Calculated properties

According to rev-vdW-DF2//r2SCAN+rVV10, the reaction Ru(tmm)(CO)3 → C7H5O3Ru* + H* (by C-H scission; Ru(tmm)(CO)3 = tricarbonyl(trimethylenemethane)ruthenium) at a full inhibitor layer of 1,3-dimethylimidazol-2-ylidene (bound by IMe → C5H7N2* + ½ H2; 3.8 per nm²), less one molecule per cell, on bare Ru(0001) surface (slab cell with a surface area of 1.57 nm²) (remark: not checked against measurements; the top may be a constrained point on the way into the layer) has a transition-state energy (relative to the separated reactants) of 0.31 eV and a shift of the transition-state energy by the inhibitor (inhibited less uninhibited surface, each at its best site) of 3.35 eV.
At the RPBE//r2SCAN+rVV10 level, the reaction O-InMe2* + O3 → O-InMe(CH2-OOOH)* (oxidant's insertion; following O-H* + InMe3 → O-InMe2* + CH4; the grafted In is bonded to one O and one OH of the surface) on α-cristobalite SiO2(101) with 4.9 single silanols per nm² (1.63 nm² cell) (remark: not checked against measurements; one determinant describes ozone poorly) shows a transition-state energy (relative to the separated reactants) of 0.87 eV and a reverse barrier of 2.14 eV.